amorphous InGaZnO4 with 6.9 OH per nm², Cl atom (bonded to Ga of the surface) of reacted Si2Cl6 (split into Cl5Si2 (on O) and Cl (on Ga)), coverage 0.86 per nm²
functional: r²SCAN ΔSCF on r²SCAN+rVV10 geometries
remark: not checked against measurements; one small patch, and a learned potential made the glass; the surface is metastable, as it has a lower form; other products may be lower
Cl 2p3/2 XPS chemical shift referenced to the Cl atom bonded to Si in the free Si2Cl6 molecule: -2.94 eV
Cl 2p3/2 initial-state shift vs. Si-bound Cl in Si2Cl6(g): -1.82 eV
Cl 2p3/2 final-state shift (screening part only) vs. Si-bonded Cl in Si2Cl6(g): -1.12 eV

reaction Ir(CH3CH(CH2)CH3)F5* → Ir(CH3C(CH2)CH3)F5* + H* on Al/Ir-terminated IrAl(110)
functional: harmonic transition-state theory on optB88-vdW//rev-vdW-DF2
remark: the same calculation in rev-vdW-DF2 missed its lab check on barriers
lg(k_rev/s⁻¹) at 300 °C, site-normalised, unit coverages: 5.8

monoclinic hafnium oxide [#14], Hf-site Ti (Ti_Hf), most stable configuration of each charge state
functional: HSE06
remark: the supercell may bias an open shell's anisotropy; not checked against measurements
Fermi level above EV at which the stable charge state changes between 0 and -1, for a hydrostatic volume change of -1.5%: 3.804 eV
Fermi level above EV at which the stable charge state changes between 0 and -1, for a hydrostatic volume change of +1.5%: 3.662 eV
Fermi level above EV at which the stable charge state changes between 0 and -1, with -2% biaxial strain in the (001) plane: 3.962 eV
Fermi level above EV at which the stable charge state changes between 0 and -1, with +2% biaxial strain in the (001) plane: 3.555 eV
(0/-1) charge transition level above the VBM at -1% strain under uniaxial stress along [100]: 3.781 eV
(0/-1) charge transition level above the VBM at +1% strain under uniaxial stress along [100]: 3.660 eV

Si0.5Ge0.5(100)-(2×1), with one Cl on each dimer atom, etch step (*Ge)2SiCl2 + HCl(g) → (*Ge)SiCl3 + *GeH (HCl breaking the Si-Ge back bond; once the site has reacted with 1 Cl2), at the Si that starts bonded to Cl at 2.03, Cl at 2.09, Ge at 2.37 and Ge at 2.43 Å, whose 2.37 Å bond breaks, 1.22 nm² cell
functional: transition-state theory on HSE06-D3(BJ)//r²SCAN+rVV10
remark: r2SCAN+rVV10 missed its lab check on barriers; a lower path may exist; includes the strain of a crowded layer; one random arrangement of the alloy; other bonds change too
log₁₀[r(1 Torr, 25 °C)/s⁻¹] for reaction from the gas phase (r per free site): -24.2
log₁₀[r(1 Torr, 250 °C)/s⁻¹] for reaction from the gas phase (r per free site): -12.8
log₁₀[r(1 Torr, 600 °C)/s⁻¹] for reaction from the gas phase (r per free site): -6.7
base-10 logarithm of the first-order rate constant in s⁻¹ for reaction of the adsorbed reactant at 25 °C: -18.1
base-10 logarithm of the first-order rate constant in s⁻¹ for reaction of the adsorbed reactant at 250 °C: -5.7

CoSi2 (cobalt disilicide) [#225], free-standing 1.24 nm thick (100) film, ordered array of 7.1 chlorine adatoms per nm² on the upper face of 9 atomic layers ending in silicon on both sides
functional: RPBE on rescaled r²SCAN geometries
DOS(EF) normalised by the number of atoms in the conductor: 0.423 states/(eV atom)

MoF6(ads) on Si-terminated t-MoSi2(112) (H precoverage = 7.3 nm⁻²), lateral cell area: 1.24 nm²
functional: rev-vdW-DF2
remark: this method missed its lab check on clean surfaces; the surface itself rearranges; the layer rearranges into a higher form than its reference, and a lower one may exist; a ligand has nearly left the adsorbed molecule
surface binding energy of the adsorbate, Eb (negative if bound): -1.71 eV
adsorption energy penalty vs. the clean surface (positive = weaker binding): 0.75 eV

Si-Si bond cleavage in SiF3-Si(SiH3)3 (a cluster model of silicon) by OH⁻ in aqueous solution, explicit solvation by 3 further H2O, 1 mol dm⁻³ etchant, by an associative mechanism
functional: r²SCAN-D4/SMD//B3LYP-D4
remark: this method missed its lab check; the change with temperature is unreliable
log₁₀(k_TST/s⁻¹) per bond (80 °C, [etchant] = 1 M): 5.6

amorphous Al2O3 with 7.2 F per nm², Cl atom (bonded to Al, and to Al of the surface) of intact adsorbed AlMe2Cl, coverage 0.90 per nm²
functional: PBEsol ΔSCF on r²SCAN+rVV10 geometries
remark: not checked against measurements; one small patch, and a learned potential made the glass; the surface is metastable, as it has a lower form; a bond of the surface opens
core-level Cl 2p3/2 binding-energy shift (relative to Cl bonded to Al in gaseous AlMe2Cl): 0.43 eV

OH-terminated α-cristobalite SiO2(101), 4.9 single SiOH/nm², reaction O-Hf(OMe)3* + H2O + H2O → O-Hf(OH)(OMe)2* + MeOH + H2O (co-reactant's ligand exchange; following O-H* + Hf(OMe)4 → O-Hf(OMe)3* + MeOH; the grafted Hf is bonded to one O and one OH of the surface), lateral cell area of 1.63 nm²
functional: r²SCAN+rVV10
ZPE(TS) − ZPE(adsorbed state): -0.16 eV
zero-point energy correction to the transition-state energy relative to the separated reactants: 0.08 eV
zero-point correction to the co-adsorption energy of both molecules before reaction: 0.25 eV
difference in zero-point energy between the separated products and the separated reactants (products minus reactants): 0.05 eV

formation of the SiCl2⁺/NCO⁻ ion pair in electron collisions with free SiCl2(NCO) molecules
functional: PBE0-D3(BJ)//ωB97X-D3(BJ)
remark: not checked against measurements
minimum energy thermochemically required for the reaction at 0 K: 9.35 eV

tungsten-containing Σ = 7 (321)[-111] symmetrical tilt boundary in body-centred cubic Mo, occupying Mo lattice sites, 2.69 solutes per nm²
functional: PBEsol + Landauer transport
remark: the same calculation in r2SCAN missed its lab check on pure metals' clean boundaries; the solute hardly binds there; the solute's site lies off the boundary plane; may not be converged
excess specific resistance relative to the clean boundary: 0.019 fΩ m²
Sharvin-corrected specific resistance: 0.758 fΩ m²
⟨R⟩, average electron reflection probability: 48.3 %
G/A (Landauer): 0.6371 ×10¹⁵ S/m²

sinoite (disilicon dinitride oxide), N-site vacancy paired with Si-site B (V_N–B_Si), charge -1, spin 1/2, about C1 symmetry, nucleus: Si with 1 O at 1.64 Å and 3 N at 1.71 to 1.75 Å, 4.84 Å from the atom with the most spin
functional: HSE06
remark: this charge is never the stable one; the isotropic part lacks core polarization
isotropic hyperfine interaction with the ²⁹Si nucleus: -25.4 MHz
²⁹Si anisotropic hyperfine parameter b (with A∥ = a + 2b): -1.71 MHz